Computed values

Sr2WO5 (space group Pna21) was studied in r2SCAN, where its low-frequency dielectric constant equals 41.0.
Ca1 Cu2 Li1 Sb2 (space group P-3m1, trigonal) was studied in r2SCAN, where its formation energy equals -0.55 eV/atom.
Ag2 I6 Se1 (space group C2/m, monoclinic) was studied in r²SCAN+rVV10, where its low-frequency dielectric constant equals 33.1.
Al1 Li1 O6 Te2 (space group P2_1/c, monoclinic) was studied in r2SCAN, where its formation energy equals -1.76 eV/atom.
O6 Tl1 U1 V1 (space group P2_1/c, monoclinic) was studied in r²SCAN, of the electrons alone, at long wavelengths, where its real part of the refractive index equals 2.107 and its Δn equals 0.221.
Within PBEsol, Ba1 Pd1 Sb1 (space group P-6m2, hexagonal) is found to have a clean-limit coherence length of 733 nm, a twice the first moment of the Eliashberg function α²F(ω) of 52 meV², a clean-limit London penetration depth of 59 nm and an electron-phonon-coupling-weighted log-average phonon energy of 8.2 meV.
Within DD-RSH-CAM with spin-orbit coupling, As1 Br2 Hg2 Rb1 (space group P-4m2, tetragonal) is found to have a theoretical VBM–CBM gap of 1.64 eV.
Within HSE06, stannite Cu2CdSiTe4 (space group I-42m) is found to have a theoretical VBM–CBM gap of 1.29 eV.
Li1 S1 Si6 (space group C2/m, monoclinic) was studied in r²SCAN+rVV10, where its atomic volume equals 19.9 A^3/atom.
Cu1 In3 Pb2 S7 (space group Cm, monoclinic) was studied in HSE06, where its theoretical VBM–CBM gap equals 1.35 eV.
Nb3TeCl7 (space group P3m1) was studied in r²SCAN+rVV10, where its total magnetic moment per atom equals 0.00 Bohr magnetons per atom.
Within r²SCAN+rVV10, Li2 Mg2 Pt1 (space group R-3m, rhombohedral) is found to have a total magnetic moment per atom of 0.00 Bohr magnetons per atom.